Calculated properties

Within r2SCAN+U, CsTaW6SbO24(NO2) [R3] is found to have a G-modulus of 63 GPa and a modulus of elasticity of 160 GPa.
Within r²SCAN, AsInLiPZn [#156] is found to have a G-modulus of 37 GPa and a modulus of elasticity of 92 GPa.
Within r2SCAN+rVV10, AlSe6Si2 [#122] is found to have a G-modulus of 13 GPa and a modulus of elasticity of 33 GPa.
Within r²SCAN, InSb2Se4I [C2/m] is found to have a G-modulus of 6 GPa and a modulus of elasticity of 16 GPa.